m-HfO2, W–Lu defect pair (W_Hf–Lu_Hf), in its lowest form at each charge | DD-r2SCAN (remark: not checked against measurements) | E(1+/0) - E_VBM 3.39 eV | pressure dependence of the (+1/0) level above EV, d(ET − EV)/dP 13 meV/GPa | linear pressure coefficient of E_CBM − ε(+1/0) -5 meV/GPa
β-Si3N4(0001) surface with 6.0 NH2 and 6.0 NH groups per nm², Sb atom (in C4H12N2Sb; bonded to 2 N, and to N of the surface) of the adsorbed product of the step N-H* + Sb(NMe2)3 → N-Sb(NMe2)2* + HNMe2, coverage 0.67 per nm² | r2SCAN ΔSCF on r2SCAN+rVV10 geometries (remark: its lab check passed, but had no case like this; its calibration, in a metal, may not carry over; the product may have lower forms; less sure, as electrons probably drifted into a level that the hole pulls down) | Sb 3d5/2 core-level binding energy (CLBE, from the surface's pre-adsorption vacuum level, aligned to one measured peak) 533.53 eV
a-Ga-Zn-O (cation ratio Ga:Zn = 5:1), O atom (bonded to 3 Ga; 2.83 Å from the defect) at an O vacancy (charge 0; the missing O was bonded to 3 Ga; nearest metals Ga at 1.6 Å, Ga at 1.7 Å, Ga at 2.3 Å, Ga at 3.2 Å and Ga at 3.3 Å) | LAK on r2SCAN geometries (remark: such values missed their lab check; a learned potential made the glass; includes a lasting rearrangement of the glass) | ¹⁷O quadrupolar coupling constant C_Q 5.42 MHz
reaction Ni(tmeda)Cl2* → NiCl2* + tmeda* on Al/Ni-terminated NiAl(110) precovered with 7.3 CH3 per nm², 1.64 nm² cell, tmeda: tetramethylethylenediamine | harmonic transition-state theory on RPBE//rev-vdW-DF2 (remark: DFT didn't follow the whole path; may be too fast, as any rise to the separated fragments isn't counted; may be bound too weakly, as this method favours another spin; the reactant is unbound in this method, so this means little) | lg(k_fwd/s⁻¹) at 200 °C 3.9 | lg(k_fwd/s⁻¹) at 300 °C 5.5 | lg(k_fwd/s⁻¹) at 400 °C 6.6